{"compound": "molybdenum ditelluride", "system": "Al_Mo center in a sheet, 1 in every 12 substituted", "method": "HSE06 hybrid DFT", "net magnetic moment of the simulation cell (spin only) [Bohr magnetons]": 1, "largest local magnetic moment (spin contribution) [Bohr magnetons]": 0.629}
{"compound": "MgZn2SSe2", "space_group": "I-4m2", "system": "P substituting for Se, 1 in 10", "method": "PBEsol+SOC", "net magnetic moment of the simulation cell (spin only) [Bohr magnetons]": 0.997, "largest local magnetic moment (spin contribution) [Bohr magnetons]": 0.265, "maximum absolute local orbital moment [Bohr magnetons]": 0.004}
{"compound": "MgAl2Se4", "system": "Ge_Al center in a sheet, 1 in every 8 substituted", "method": "DFT (PBEsol)", "remark": "doubtful: the moment doesn't fit the electron count, so bands are partly filled on this k-mesh", "net magnetic moment of the simulation cell (spin only) [Bohr magnetons]": 0.556, "largest local magnetic moment (spin contribution) [Bohr magnetons]": 0.107}
{"compound": "KSnH", "space_group": "#2", "system": "In_Sn center, 1 in every 12 substituted", "method": "TM", "net magnetic moment of the simulation cell (spin only) [Bohr magnetons]": 0.999, "largest local magnetic moment (spin contribution) [Bohr magnetons]": 0.127}
{"compound": "SrMg2Ti2O7", "space_group": "#44", "system": "V_Ti^0 center, 24 atoms/cell", "method": "PBEsol+U", "remark": "doubtful: the moment doesn't fit the electron count, so bands are partly filled on this k-mesh", "net magnetic moment of the simulation cell (spin only) [Bohr magnetons]": 3.379, "largest local magnetic moment (spin contribution) [Bohr magnetons]": 0.637}
{"compound": "H3CuZnO3Cl", "space_group": "#11", "system": "H_i^0 center, 36 atoms/cell", "method": "DFT (PBEsol)", "remark": "doubtful: the moment doesn't fit the electron count, so bands are partly filled on this k-mesh", "net magnetic moment of the simulation cell (spin only) [Bohr magnetons]": 2.191, "largest local magnetic moment (spin contribution) [Bohr magnetons]": 0.587}
{"compound": "Na2CdTiO4", "space_group": "#82", "system": "Pb_Na center (site 2 of 2), x_Pb = 10%", "method": "DFT (PBEsol)", "remark": "doubtful", "net magnetic moment of the simulation cell (spin only) [Bohr magnetons]": 0.408, "largest local magnetic moment (spin contribution) [Bohr magnetons]": 0.046}
{"compound": "In2STe2", "space_group": "#43", "system": "V_In^0 center, 30 atoms/cell", "method": "r2SCAN+D3(BJ)", "net magnetic moment of the simulation cell (spin only) [Bohr magnetons]": 1, "largest local magnetic moment (spin contribution) [Bohr magnetons]": 0.319}
{"compound": "La3MnGaSe7", "space_group": "#173", "system": "Te_Se center (site 2 of 3), 1 in every 28 substituted", "method": "r2SCAN meta-GGA", "remark": "not the ground state", "net magnetic moment of the simulation cell (spin only) [Bohr magnetons]": 20, "largest local magnetic moment (spin contribution) [Bohr magnetons]": 4.472}
{"compound": "orthorhombic strontium hafnate", "space_group": "#62", "system": "Ti_Sr center, 1 in every 8 substituted", "method": "DFT (PBEsol)", "net magnetic moment of the simulation cell (spin only) [Bohr magnetons]": 2, "largest local magnetic moment (spin contribution) [Bohr magnetons]": 1.367}
{"compound": "CsNiC2N2Br", "space_group": "I4/mmm", "system": "neutral Ni-on-Br antisite, 28-atom cell", "method": "BEEF-vdW", "remark": "doubtful: the moment doesn't fit the electron count, so bands are partly filled on this k-mesh", "net magnetic moment of the simulation cell (spin only) [Bohr magnetons]": 4.556, "largest local magnetic moment (spin contribution) [Bohr magnetons]": 1.475}
{"compound": "M-yttrium tantalate", "system": "Ba_Y center, 1 in every 4 substituted", "method": "WC", "net magnetic moment of the simulation cell (spin only) [Bohr magnetons]": 1, "largest local magnetic moment (spin contribution) [Bohr magnetons]": 0.418}
{"compound": "nickel selenate", "space_group": "#63", "system": "S_Se center, 1 in every 6 substituted", "method": "DFT (PBEsol)", "net magnetic moment of the simulation cell (spin only) [Bohr magnetons]": 12, "largest local magnetic moment (spin contribution) [Bohr magnetons]": 1.581}
{"compound": "ScGa4Al3N8", "space_group": "#8", "system": "Zn_Ga center (site 4 of 4), 1 in every 8 substituted", "method": "r2SCAN+rVV10", "remark": "doubtful", "net magnetic moment of the simulation cell (spin only) [Bohr magnetons]": 0.125, "largest local magnetic moment (spin contribution) [Bohr magnetons]": 0.042}
{"compound": "YAgW2O8", "space_group": "#12", "system": "V_W^0 center (6-fold site), 24 atoms/cell", "method": "WC", "net magnetic moment of the simulation cell (spin only) [Bohr magnetons]": 2, "largest local magnetic moment (spin contribution) [Bohr magnetons]": 0.522}
{"compound": "Ba3Ti2SnO9", "space_group": "#164", "system": "V_Ba^0 center (site 2 of 2), 30 atoms/cell", "method": "PBEsol+SOC", "net magnetic moment of the simulation cell (spin only) [Bohr magnetons]": 1.992, "largest local magnetic moment (spin contribution) [Bohr magnetons]": 0.427, "maximum absolute local orbital moment [Bohr magnetons]": 0.005}
{"compound": "Hf2PtS5Se", "space_group": "#156", "system": "As_Se center, 1 in every 4 substituted", "method": "rev-vdW-DF2", "remark": "doubtful", "net magnetic moment of the simulation cell (spin only) [Bohr magnetons]": 0.416, "largest local magnetic moment (spin contribution) [Bohr magnetons]": 0.071}
{"compound": "RbAg2FeV2O8", "space_group": "#147", "system": "neutral vanadium antisite on the Ag site, 42 atoms/cell", "method": "r2SCAN meta-GGA", "remark": "not the ground state", "net magnetic moment of the simulation cell (spin only) [Bohr magnetons]": 15, "largest local magnetic moment (spin contribution) [Bohr magnetons]": 3.717}
{"compound": "aluminum nitride", "space_group": "#225", "system": "Se_Al center, 1 in every 27 substituted", "method": "PBEsol+SOC", "remark": "doubtful", "net magnetic moment of the simulation cell (spin only) [Bohr magnetons]": 0.065, "largest local magnetic moment (spin contribution) [Bohr magnetons]": 0.026}
{"compound": "Al7NAs6", "space_group": "R3", "system": "neutral As interstitial, 42-atom cell", "method": "DFT-LDA", "remark": "doubtful", "net magnetic moment of the simulation cell (spin only) [Bohr magnetons]": 0.000, "largest local magnetic moment (spin contribution) [Bohr magnetons]": 0.000}
{"compound": "SrGeN2", "space_group": "#14", "system": "V_Ge^0 center, 32 atoms/cell", "method": "DFT-LDA", "net magnetic moment of the simulation cell (spin only) [Bohr magnetons]": 4.001, "largest local magnetic moment (spin contribution) [Bohr magnetons]": 0.599}
{"compound": "TaOCl2Br", "space_group": "#12", "system": "Te_Cl center (2-fold site), 1 in every 12 substituted", "method": "optB88-vdW", "net magnetic moment of the simulation cell (spin only) [Bohr magnetons]": 1.002, "largest local magnetic moment (spin contribution) [Bohr magnetons]": 0.459}
{"compound": "BaCu2O2", "space_group": "#141", "system": "Cs_Ba center, 1 in every 6 substituted", "method": "LDA+U", "net magnetic moment of the simulation cell (spin only) [Bohr magnetons]": 1, "largest local magnetic moment (spin contribution) [Bohr magnetons]": 0.143}
{"compound": "RbTlS", "space_group": "#156", "system": "N_S center, 1 in every 9 substituted", "method": "DFT (PBEsol)", "net magnetic moment of the simulation cell (spin only) [Bohr magnetons]": 1, "largest local magnetic moment (spin contribution) [Bohr magnetons]": 0.627}
{"compound": "Ca2MnI6", "system": "Cu_Mn center in a sheet, 1 in every 4 substituted", "method": "DFT (PBEsol)", "remark": "doubtful: the moment doesn't fit the electron count, so bands are partly filled on this k-mesh", "net magnetic moment of the simulation cell (spin only) [Bohr magnetons]": 15.84, "largest local magnetic moment (spin contribution) [Bohr magnetons]": 4.487}
{"compound": "Ba3NbFe2O9", "space_group": "#164", "system": "V_Fe^0 center, 30 atoms/cell", "method": "r2SCAN meta-GGA", "net magnetic moment of the simulation cell (spin only) [Bohr magnetons]": 10, "largest local magnetic moment (spin contribution) [Bohr magnetons]": 3.038}
{"compound": "KCd2F5", "space_group": "#71", "system": "O_F center (3-fold site), 1 in every 20 substituted", "method": "r2SCAN meta-GGA", "net magnetic moment of the simulation cell (spin only) [Bohr magnetons]": 1, "largest local magnetic moment (spin contribution) [Bohr magnetons]": 0.868}
{"compound": "BeLa3AlS7", "space_group": "#173", "system": "Ge_Al center, 1 in every 4 substituted", "method": "r2SCAN meta-GGA", "net magnetic moment of the simulation cell (spin only) [Bohr magnetons]": 1, "largest local magnetic moment (spin contribution) [Bohr magnetons]": 0.221}
{"compound": "Sr3MoO6", "space_group": "R-3", "system": "neutral Sr interstitial, 40-atom cell", "method": "revTPSS", "net magnetic moment of the simulation cell (spin only) [Bohr magnetons]": 2, "largest local magnetic moment (spin contribution) [Bohr magnetons]": 0.721}
{"compound": "zinc-blende GaSb", "space_group": "F-43m", "system": "Zr substituting for Ga, 1 in 16", "method": "r2SCAN+D3(BJ)", "net magnetic moment of the simulation cell (spin only) [Bohr magnetons]": 0.999, "largest local magnetic moment (spin contribution) [Bohr magnetons]": 0.540}
{"compound": "zinc-blende aluminum phosphide", "system": "Ir_Al center, 1 in every 27 substituted", "method": "r2SCAN meta-GGA", "remark": "doubtful", "net magnetic moment of the simulation cell (spin only) [Bohr magnetons]": 0.250, "largest local magnetic moment (spin contribution) [Bohr magnetons]": 0.080}
{"compound": "Na2YTlBr6", "space_group": "#146", "system": "Co_Tl center, 1 in every 4 substituted", "method": "vdW-DF-cx", "net magnetic moment of the simulation cell (spin only) [Bohr magnetons]": 2, "largest local magnetic moment (spin contribution) [Bohr magnetons]": 1.898}